With r2SCAN+SOC, we obtain for Cu2InSb2 (#164) (fixed Zn2InSb2 cell) a N(E) within ~0.2 eV of EF of 0.463 states/eV per atom.

Calculations on SrMg6Al2 (P4/mmm) with hybrid DFT (HSE06) yield a N(E) within ~0.2 eV of EF of 0.297 states/eV per atom.

Calculations on OTi3 (#167) (fixed Zr3O cell) with DFT (r2SCAN) yield a N(E) within ~0.2 eV of EF of 0.764 states/eV per atom.

With hybrid DFT (HSE06), we obtain for AgAlCo2 (#156) (ε_[1-100] = +1%, uniaxial) a N(E) within ~0.2 eV of EF of 0.188 states/eV per atom, a spin polarization around the Fermi energy of -1.85 %, a largest atomic spin magnetic moment of 2.346 μ_B, a strain energy per atom of 0.547 meV per atom and a uniaxial stress (tension positive) of 1.336 GPa.

Calculations on GaSrY (#129) with hybrid DFT (HSE06) yield a N(E) within ~0.2 eV of EF of 0.240 states/eV per atom.

Calculations on ordered Sn0.5Ge1.5C (#156) with WC yield a N(E) within ~0.2 eV of EF of 0.128 states/eV per atom.

Calculations on Si5CGe4 (R3m) (-3% uniaxial strain along [0001], other dimensions held) with OFR2 yield a N(E) within ~0.2 eV of EF of 0.062 states/eV per atom.

Calculations on Nb2PdSi2 (Immm) (+1.5% uniaxial strain along [100], other dimensions held) with r2SCAN+rVV10 yield a N(E) within ~0.2 eV of EF of 0.302 states/eV per atom, a strain energy per atom of 3.456 meV per atom and a uniaxial stress (tension positive) of 4.842 GPa.

With DFT (r2SCAN), we obtain for B2 AlRu (#221) ((110)-plane biaxial strain: +1.5%) a N(E) within ~0.2 eV of EF of 0.780 states/eV per atom, an avg. Fermi velocity vF of 5.662 10⁵ m/s, a strain energy per atom of 7.705 meV per atom and a direction-averaged in-plane stress σip (positive for tension) of 5.991 GPa.

Calculations on rock-salt InP (#225) ((110)-plane biaxial strain: -1%) with DFT-LDA yield a N(E) within ~0.2 eV of EF of 0.507 states/eV per atom, an avg. Fermi velocity vF of 7.868 10⁵ m/s, a strain energy per atom of 2.281 meV per atom and a direction-averaged in-plane stress σip (positive for tension) of -1.744 GPa.

Calculations on MoSe4Sn (#8) with r2SCAN+rVV10 yield a N(E) within ~0.2 eV of EF of 0.407 states/eV per atom.

Calculations on CHfSnZr (#164) with DFT (r2SCAN) yield a N(E) within ~0.2 eV of EF of 0.364 states/eV per atom.